Calculated properties

When orthorhombic Pb3SSe2 (001) (space group Immm, orthorhombic) (6.4 Å thick film) is calculated with GGA-PBEsol, the surface energy is 0.58 J/m2. We ran GGA-PBEsol on WC-type NbN (11-20) (4.4 Å thick film) (remark: doubtful: it includes the strain energy of another functional's geometry) and found that its surface energy is 3.21 J/m2. When bct Sn (001) (space group I4/mmm, tetragonal) (10.5 Å thick film) is calculated with GGA-PBE, the surface energy is 0.40 J/m2. When Sn (I41/amd) is measured, the mean surface energy is 0.685 J/m² (in Sn vapour, wire stretching). We ran GGA-PBE on rhombohedral BeGeAs2 (11-20) (space group R3m, rhombohedral) (5.8 Å thick film) and found that its surface energy is 0.73 J/m2. We ran PW91 on rhombohedral CdZnS2 (11-20) (space group R3m, rhombohedral) (5.9 Å thick film) and found that its surface energy is 0.47 J/m2. When monoclinic W3Mo2 (110) (space group C2/m, monoclinic) (4.2 Å thick film) is calculated with GGA-PBEsol, the surface energy is 3.45 J/m2. When the (010) surface of monoclinic ZrO2 (space group P21/c) (5.2 Å film) is calculated with SevenNet-l3i5 (machine-learned potential), the surface energy is 1.97 J/m2. In the lab, ZrO2 (monoclinic, P21/c) shows a mean surface energy of 1.9 J/m² (surface enthalpy, derived from calorimetric data). We ran PET-OMAD-S+D3(BJ) (machine-learned potential) on rhombohedral Al2CS (11-20) (space group R3m, rhombohedral) (8.7 Å thick film) and found that its surface energy is 1.59 J/m2. When hexagonal Ni2Ge (10-10) (space group P63/mmc, hexagonal) (3.4 Å thick film) is calculated with PET-OMat-S (machine-learned potential), the surface energy is 1.52 J/m2. We ran GGA-PBE on tetragonal RuCoSi2 (110) (space group P4/mmm, tetragonal) (8.2 Å thick film) and found that its surface energy is 1.12 J/m2. We ran SevenNet-l3i5 (machine-learned potential) on monoclinic KO3Cl (010) (11.2 Å thick film) and found that its surface energy is 0.18 J/m2. When the (11-20) surface of SrMn2As2 (space group P-3m1) (5.9 Å film) is calculated with GGA-PBEsol (remark: not the ground state), the surface energy is 0.85 J/m2. We ran GGA-PBEsol on L12 MnPt3 (111) (8.9 Å thick film) and found that its surface energy is 2.01 J/m2. We ran GGA-PBE on NaCl-type BaSe (001) (10.0 Å thick film) and found that its surface energy is 0.29 J/m2. When tetragonal GaAl4P5 (100) (space group I-4m2, tetragonal) (5.8 Å thick film) is calculated with r²SCAN (remark: doubtful: it includes the strain energy of another functional's geometry), the surface energy is 1.08 J/m2. When cubic Li2AuGa (110) (space group F-43m, cubic) (4.4 Å thick film) is calculated with GGA-PBEsol, the surface energy is 0.81 J/m2. We ran GGA-PBE on monoclinic Mg2Ti3O8 (100) (space group C2/m, monoclinic) (4.9 Å thick film) and found that its surface energy is 0.75 J/m2. When the (100) surface of rutile TiO2 (space group P42/mnm) (11.6 Å film) is calculated with SevenNet-l3i5 (machine-learned potential), the surface energy is 0.66 J/m2. In experiments on TiO2 (rutile, P42/mnm), the mean surface energy is 2.2 J/m² (calorimetry). When the (100) surface of HfSiSe (space group P4/nmm) (5.3 Å film) is calculated with revPBE (remark: doubtful: it includes the strain energy of another functional's geometry), the surface energy is 1.77 J/m2. When trigonal CdPbSeTe (11-20) (space group P3m1, trigonal) (11.6 Å thick film) is calculated with LAK (remark: doubtful: it includes the strain energy of another functional's geometry), the surface energy is 0.17 J/m2. We ran revPBE+D3(BJ) on orthorhombic Mg2HgZnO4 (010) (space group Amm2, orthorhombic) (15.9 Å thick film) (remark: doubtful: it includes the strain energy of another functional's geometry) and found that its surface energy is 1.04 J/m2. When the (110) surface of Cs2SiF6 (space group Fm-3m) (6.3 Å film) is calculated with GGA-PBEsol, the surface energy is 0.15 J/m2. We ran PET-OMAD-S (machine-learned potential) on the (100) surface of TaNb (space group P21/m) (5.6 Å film) and found that its surface energy is 2.67 J/m2. When orthorhombic Fe3NiB2 (110) (space group Fmm2, orthorhombic) (7.2 Å thick film) is calculated with GGA-PBE (remark: doubtful: it includes the strain energy of another functional's geometry), the surface energy is 2.42 J/m2. When the (100) surface of BaNiS2 (space group P4/nmm) (8.7 Å film) is calculated with GGA-PBEsol, the surface energy is 0.73 J/m2. We ran rev-vdW-DF2 on the (11-20) surface of ZrNbCN (space group R3m) (9.6 Å film) (remark: doubtful: it includes the strain energy of another functional's geometry) and found that its surface energy is 3.04 J/m2. When WC-type MoP (11-20) (4.9 Å thick film) is calculated with PET-OMAD-S (machine-learned potential), the surface energy is 2.46 J/m2. We ran GGA-PBEsol on the (001) surface of GdN (space group Fm-3m) (7.3 Å film) (remark: doubtful: it includes the strain energy of another functional's geometry) and found that its surface energy is 1.01 J/m2. When the (110) surface of WMoSi4 (space group Cmme) (3.9 Å film) is calculated with PET-OMAD-S (machine-learned potential), the surface energy is 2.79 J/m2. When hexagonal Cs2GeCS (11-20) (space group P-6m2, hexagonal) (7.1 Å thick film) is calculated with GGA-PBE (remark: doubtful: it includes the strain energy of another functional's geometry), the surface energy is -0.57 J/m2. We ran PET-OMat-S (machine-learned potential) on orthorhombic FeNiB2 (100) (space group Pmn21, orthorhombic) (7.7 Å thick film) and found that its surface energy is 2.78 J/m2. When 1H-CaAlSi (11-20) (space group P-6m2, hexagonal) (4.2 Å thick film) is calculated with PBE+D3 (remark: doubtful: it includes the strain energy of another functional's geometry), the surface energy is 1.19 J/m2.